Simulation summary

PBEsol gives Nb<sub>2</sub>Al [I4/mmm] (on the lattice of Nb2In) an electronic DOS in a window of about ±0.2 eV centered on the Fermi energy of 1.080 states/eV per atom and a mean Fermi velocity ⟨v<sub>F</sub>⟩ of 2.948 10⁵ m/s.